DFT results

Within HSE06, AlAu<sub>2</sub>Ti (space group P4/mmm, #123) is found to have a formation energy of -0.45 eV/atom.

LaYGa2Ge2 (space group P-3m1) was studied in HSE06 (remark: doubtful: it includes the strain energy of another functional's geometry), where its formation energy equals -0.76 eV/atom.

Within HSE06, FeSc (space group Pm-3m, #221) is found to have a formation energy of 0.14 eV/atom.

CdF<sub>6</sub>RbY (space group P312, #149) was studied in optB88-vdW, where its formation energy equals -3.39 eV/atom.

LaOTe (space group I4/mmm, #139) was studied in PBEsol, where its formation energy equals -2.48 eV/atom.

Within PET-OMAD-S (machine-learned potential), IrNbZr<sub>2</sub> (space group Ama2, #40) is found to have a formation energy of -0.44 eV/atom.

Within PBEsol, Br<sub>2</sub>O<sub>2</sub>SmY (space group Imma, #74) is found to have a formation energy of -2.89 eV/atom.

Within PBEsol, ordered In<sub>0.5</sub>Ga<sub>0.25</sub>Al<sub>0.25</sub>Sb (space group Pm, #6) is found to have a formation energy of -0.08 eV/atom.

AlIrRuZr (space group F-43m, #216) was studied in r2SCAN, where its formation energy equals -0.98 eV/atom.

MgS<sub>4</sub>Se<sub>2</sub>Zn<sub>5</sub> (space group P3m1, #156) was studied in optPBE-vdW, where its formation energy equals -0.94 eV/atom.

Within PBEsol, Br<sub>4</sub>InK<sub>2</sub>Na (space group P2/m, #10) is found to have a formation energy of -1.50 eV/atom.

Within PBEsol, MgGeP2 (space group I-42d) is found to have a formation energy of -0.30 eV/atom.